Computed values

- surface-bound Co(CO)3(NO) on silicon-terminated CoSi2(111): detailed balance with unit sticking on optB88-vdW//rev-vdW-DF2 (remark: the same calculation in rev-vdW-DF2 missed its lab check on binding energies) lg(k_des/s⁻¹) at T = 200 °C 11.9, lg(k_des/s⁻¹) at T = 300 °C 12.6, lg(k_des/s⁻¹) at T = 400 °C 13.1
- amorphous Al2O3 with 7.2×10¹⁴ OH/cm², dicarbonyl(methylcyclopentadienyl)(nitrosyl)molybdenum adsorbed on a full inhibitor layer of bis(dimethylamino)dimethylsilane (bound by SiMe2(NMe2)2 + H* → SiC4H12N* + C2H7N; 1.8 per nm²), supercell area of 1.11 nm²: transition-state theory on HSE06-D3(BJ)//r2SCAN+rVV10 (remark: not checked against measurements; one patch of a glass that a learned potential made; the slab has a lower form; with estimated vibrations) Arrhenius activation energy of molecular desorption at 250 °C 0.56 eV, base-10 logarithm of the rate constant for desorption of the intact molecule in s⁻¹ at 150 °C 11.2, base-10 logarithm of the rate constant for desorption of the intact molecule in s⁻¹ at 250 °C 12.5